DFT results

LiZnP in F-43m by the relaxation of a second structure type (r²SCAN) -> computed Kohn–Sham gap of the ZrBeSi-type phase 1.83 eV
half-Heusler MgPtSb in F-43m by the relaxation of a second structure type (r²SCAN) -> computed Kohn–Sham gap of the ZrBeSi-type phase 0.00 eV
LaPtSb in F-43m by the relaxation of a second structure type (r²SCAN) -> computed Kohn–Sham gap of the ZrBeSi-type phase 0.00 eV